Computed values

CoCuInSb (Pmn2<sub>1</sub>, orthorhombic), As at the Sb position (As<sub>Sb</sub>), x_As = 12.5% / DFT (PBE) / a-axis length 3.956 Å / lattice constant b 5.107 Å / c 7.093 Å / mean dopant–neighbour distance over the 6 closest atoms 2.514 Å / atomic volume change ΔΩ/Ω<sub>0</sub> -1.162 %
In<sub>3</sub>GaO<sub>6</sub> (R3, rhombohedral), Ge at the Ga position (Ge<sub>Ga</sub>), site fraction 1/4 / DFT (PBE) / a-axis length 5.468 Å / c 14.47 Å / mean dopant–neighbour distance over the 6 closest atoms 1.980 Å / atomic volume change ΔΩ/Ω<sub>0</sub> 0.698 %